Calculated properties

Task: estimate the r2SCAN result for orthorhombic barium gold nitride (Ba2AuN) [Cmcm].
Answer: first-shell N bond distance (max.) 2.865 angstrom

Q: What does HSE06 give for triclinic SiGe3N4O2 [P1] (+3% isotropic strain within the (001) plane)?
A: The first-shell N bond distance (max.) is 1.853 angstrom and the strain perpendicular to the (001) plane is -1.848 %.

Q: What does r2SCAN+D3(BJ) give for GaAlNBi [Pmn21] (+2.4% biaxial strain in the (010) plane)?
A: The first-shell N bond distance (max.) is 2.010 angstrom and the strain perpendicular to the (010) plane is -1.623 %.

Q: What does r2SCAN+D3(BJ) give for C10Br8N2 [P21/c] (at 3 GPa)?
A: The first-shell N bond distance (max.) is 1.174 angstrom and the volumetric strain is -15.26 %.

Q: What does HSE06+D3 give for monoclinic C4H8N2O4 [C2/m]?
A: The first-shell N bond distance (max.) is 1.033 angstrom.

Task: estimate the HSE06+D3 result for C3Cl3N3 [C2/c] (at 2 GPa).
Answer: first-shell N bond distance (max.) 1.325 angstrom and volumetric strain -13.75 %

Q: What does r2SCAN give for orthorhombic In4N2PAs [Pmm2] (at 1.5 GPa)?
A: The first-shell N bond distance (max.) is 2.237 angstrom and the volumetric strain is -1.605 %.

Q: What does r2SCAN+D3(BJ) give for triclinic C6H22Br4N2Sn [P-1]?
A: The first-shell N bond distance (max.) is 1.036 angstrom.